r2SCAN run on Ta₃N₃SeS₂ (space group Pmmn), (001) facet, atoms: as cut, against: water finished: semilocal ionisation energy = 6.71 eV, semilocal electron affinity = 5.75 eV
r2SCAN run on RhNbO₄ (space group P-42₁m), (110) facet finished: semilocal ionisation energy = 6.39 eV, semilocal electron affinity = 4.94 eV